| Formula | Space group | Case | Functional | Remark | Result |
|---|---|---|---|---|---|
| bare Ru(0001) | - | C atom (bonded to H and 2 C, and to Ru of the surface; C-C 1.44 to 1.46 Å, C-surface Ru 2.24 Å) of intact adsorbed Ru(acac)3, coverage 0.63 per nm² | r2SCAN ΔSCF on r2SCAN+rVV10 geometries | its lab check passed, but had no case like this; partly dissociated, with a bond stretched by over 18% | C 1s core-level binding energy (CLBE, Fermi-level reference, aligned to one measured peak) 284.24 eV |
| 4H-SiC | P63mc | P on Si's site next to a vacancy of C, on the hexagonal site of Si and the quasi-cubic site of C, net spin 1 μB at charge 0 and 0 μB at charge -1 | HISS | such values missed their lab check | lattice relaxation energy in charge state 0, starting from the relaxed structure of charge state -1 0.63 eV; Huang–Rhys factor S for relaxation in charge state 0 from the geometry of charge state -1 19; effective harmonic phonon energy of the q = 0 potential energy curve in the 0/-1 configuration coordinate diagram 29 meV; lattice relaxation energy in charge state -1, starting from the relaxed structure of charge state 0 0.63 eV; Huang–Rhys factor S for relaxation in charge state -1 from the geometry of charge state 0 15; effective harmonic phonon energy of the q = -1 potential energy curve in the 0/-1 configuration coordinate diagram 38 meV |
| monoclinic HfO2 | - | Ca_{Hf}–W_{Hf} center, charge -2, spin 1, about C1 symmetry, nucleus: O with 2 Hf at 2.04 to 2.09 Å and 1 W at 2.07 Å, 2.07 Å from the atom with the most spin | HSE06 | - | isotropic ¹⁷O hyperfine constant A_iso 2.59 MHz; axial component of the ¹⁷O hyperfine tensor, (A∥ − A_iso)/2 -2.62 MHz; CQ(¹⁷O) -2.91 MHz; η_EFG 0.45; Voronoi spin population of the atom 0.078 electrons; s-orbital spin population in the atom's PAW sphere -0.001 electrons |
| polar orthorhombic (Pca21) Hf0.5Zr0.5O2 with Se on 3.12% of the anion sites | - | stress-free, one quasi-random Hf16Zr16O62Se2 cell, uniform polarization reversal through the tetragonal structure | PBEsol | not checked against measurements; the tetragonal structure is distorted | ΔEsw (switching barrier) 91.1 meV per formula unit; total energy change on polarization reversal with the dopant configuration frozen 4.2 meV per formula unit; spontaneous polarization Ps (half the switched charge along c) 61.9 μC/cm² |
| 2H-MoS2 (P63/mmc) with a substitutional Nb_Mo density of 5.8×10²⁰ cm⁻³ (3.12% of the Mo sublattice) | - | bulk layered crystal, periodic array of neutral dopants, at the undoped r2SCAN+rVV10 lattice, no spin-orbit coupling | r2SCAN on r2SCAN+rVV10 geometries | not checked against measurements | VBM energy of the doped crystal relative to the pristine VBM, after alignment at the host cores 0.058 eV; unfolded spectral weight of the valence band maximum 97 %; Nb contribution to the valence band maximum 2.4 %; doping-induced conduction band edge shift (aligned at the host cores) 0.026 eV; unfolded weight at the conduction band edge Ec 97 %; CBM weight on Nb 0.4 % |
| the reaction cyclo[C(CH3)(O)CHCCHCH]* + O* → cyclo[C(CH3)(O)CHCCCH]* + OH* on Rh(100) | - | - | r2SCAN+rVV10//rev-vdW-DF2 | the same calculation in rev-vdW-DF2 missed its lab check | activation barrier from reactants adsorbed at infinite separation 1.26 eV |
| NiAl(110)/SiO2(0001) coincidence interface (α-quartz, O-terminated), Ta on Al site | - | substituting for Al 1.2 Å from the interface plane, one solute atom per 1.74 nm², matched at 15:8 surface cells, rotated by 30°, SiO2 strained by 2.9% and 0.8% | r²SCAN | not checked against measurements; an idealized interface, with no sites tried inside the SiO2; the partner has distorted | solute segregation energy, referenced to a substitutional site in bulk NiAl (negative values favour segregation) -0.87 eV |
| alpha-cristobalite SiO2 (101) surface carrying 4.9 × 10¹⁴ single silanols/cm² | - | band of the bend of OH bonded to Hf and Si (one mode per cell) at the reacting site after the step O-HfCl(OH)2* + H2O → O-Hf(OH)3* + HCl (earlier: HfCl4 binds at O-H and loses Cl as HCl, then H2O replaces the grafted group's Cl with OH, releasing HCl (twice)), 1.6 nm² cell | PBEsol | not checked against measurements; the product may have lower forms | IR intensity per cell with the field normal to the surface 27 km/mol |